With vdW-DF2, we obtain for bis(1-dimethylamino-2-methyl-2-propoxo)nickel adsorbed on bare Cu(111) (coverage 0.67 per nm², intact) (remark: partly dissociated, with a bond stretched by over 18%) a shortest adsorbate–surface Ni–Cu distance of 2.52 Å.